Simulation summary

DFT-PBEsol run on La2AuSn3Si3 (Amm2), at 1 GPa finished: electronic density of states near the Fermi level (within about 0.2 eV) = 0.300 states/eV per atom
DFT-r2SCAN run on Al2 Fe1 La1 O6 (Fm-3m, No. 225) (remark: not the ground state; doubtful) finished: electronic density of states near the Fermi level (within about 0.2 eV) = 0.140 states/eV per atom, spin polarization P close to the Fermi level = -96.40 %
RPBE run on Co1 Ru1 Sn4 (P4/mmm, No. 123) finished: electronic density of states near the Fermi level (within about 0.2 eV) = 0.820 states/eV per atom, shear modulus (VRH average) = 36.46 GPa, polycrystalline Young's modulus (Hill) = 97.51 GPa, single-crystal elastic constant C11 = 147.5 GPa, single-crystal elastic constant C12 = 78.55 GPa, single-crystal elastic constant C13 = 72.07 GPa
PBE+D3(BJ) run on Mo2 N1 (R-3m, No. 166) finished: electronic density of states near the Fermi level (within about 0.2 eV) = 0.571 states/eV per atom, average Fermi velocity = 4.086 10⁵ m/s
r2SCAN+rVV10 run on AlBNAs (Cm) finished: electronic density of states near the Fermi level (within about 0.2 eV) = 0.120 states/eV per atom
vdW-DF-C09 run on Ge1 Sb1 Sc1 Se4 (R3m, No. 160) finished: electronic density of states near the Fermi level (within about 0.2 eV) = 0.303 states/eV per atom
revTPSS run on C2 Nb1 V1 (P4/mmm, No. 123), using the ZrNbC2 cell parameters finished: electronic density of states near the Fermi level (within about 0.2 eV) = 0.643 states/eV per atom, average Fermi velocity = 4.274 10⁵ m/s
DFT-PBE run on Al1 Rh1 (Pm-3m, No. 221), using the RhIn cell parameters finished: electronic density of states near the Fermi level (within about 0.2 eV) = 0.420 states/eV per atom, average Fermi velocity = 3.831 10⁵ m/s
DFT-PBEsol run on N5 Ti4 Zr1 (I4/m, No. 87), ε_[100] = -1.5%, uniaxial finished: electronic density of states near the Fermi level (within about 0.2 eV) = 0.422 states/eV per atom, total energy per atom referenced to zero strain = 3.534 meV per atom, σ_uniaxial (tensile > 0) = -7.955 GPa
DFT-PBE run on NaAuO2 (P-3m1) finished: electronic density of states near the Fermi level (within about 0.2 eV) = 0.651 states/eV per atom, average Fermi velocity = 2.041 10⁵ m/s
DFT (LDA) run on CsCl-type NiMn finished: electronic density of states near the Fermi level (within about 0.2 eV) = 0.914 states/eV per atom, average Fermi velocity = 3.226 10⁵ m/s, spin polarization P close to the Fermi level = -45.29 %, largest local spin magnetic moment μ_spin = 3.182 μB
DFT-PBEsol run on WTeO6 (P4/mmm) (remark: doubtful) finished: electronic density of states near the Fermi level (within about 0.2 eV) = 0.076 states/eV per atom
revPBE+D3(BJ) run on Au1 Cu1 Sn2 (P-3m1, No. 164), +1.5% (10-10) biaxial strain finished: electronic density of states near the Fermi level (within about 0.2 eV) = 0.325 states/eV per atom, average Fermi velocity = 11.18 10⁵ m/s, total energy per atom referenced to zero strain = 3.081 meV per atom, ⟨σ∥⟩ (tension positive) = 1.651 GPa
DFT (LDA) run on Ni1 Se1 (P4/nmm, No. 129), using the CuSe cell parameters finished: electronic density of states near the Fermi level (within about 0.2 eV) = 1.342 states/eV per atom, average Fermi velocity = 2.905 10⁵ m/s
PBEsol+SOC run on Al1 Hf1 (P4/mmm, No. 123), using the TiAl cell parameters finished: electronic density of states near the Fermi level (within about 0.2 eV) = 0.698 states/eV per atom, average Fermi velocity = 5.466 10⁵ m/s
DFT-PBE run on Ba2 Bi1 Nb1 O6 (P4/mmm, No. 123), under 1.5 GPa finished: electronic density of states near the Fermi level (within about 0.2 eV) = 0.119 states/eV per atom
revPBE run on Nb2SnMoS8, sheet finished: electronic density of states near the Fermi level (within about 0.2 eV) = 0.386 states/eV per atom
DFT-r2SCAN run on TiW3 (C2/m), +2% uniaxial strain along [010] finished: electronic density of states near the Fermi level (within about 0.2 eV) = 0.690 states/eV per atom, total energy per atom referenced to zero strain = 4.565 meV per atom, σ_uniaxial (tensile > 0) = 4.728 GPa
LAK run on Cd5Sn (R32), -1% biaxial strain in the (0001) plane finished: electronic density of states near the Fermi level (within about 0.2 eV) = 0.373 states/eV per atom
DFT-r2SCAN run on N1 Nb1 Si1 V1 (R3m, No. 160), under 4.5 GPa finished: electronic density of states near the Fermi level (within about 0.2 eV) = 0.906 states/eV per atom, average Fermi velocity = 3.051 10⁵ m/s
DFT-r2SCAN run on Cu1 O1 (P4_2/mmc, No. 131) finished: electronic density of states near the Fermi level (within about 0.2 eV) = 0.552 states/eV per atom, average Fermi velocity = 2.969 10⁵ m/s
LAK run on N2 V1 W1 (Pmm2, No. 25), ε_[001] = -1.6%, uniaxial finished: electronic density of states near the Fermi level (within about 0.2 eV) = 0.479 states/eV per atom, average Fermi velocity = 3.971 10⁵ m/s, total energy per atom referenced to zero strain = 4.979 meV per atom, σ_uniaxial (tensile > 0) = -9.972 GPa
DFT-PBE run on Ag1 Al1 (Cmmm, No. 65) finished: electronic density of states near the Fermi level (within about 0.2 eV) = 0.283 states/eV per atom, average Fermi velocity = 10.75 10⁵ m/s
DFT (LDA) run on B2 Co1 Fe1 (Pmc2_1, No. 26) finished: electronic density of states near the Fermi level (within about 0.2 eV) = 0.671 states/eV per atom, spin polarization P close to the Fermi level = -56.89 %, largest local spin magnetic moment μ_spin = 0.782 μB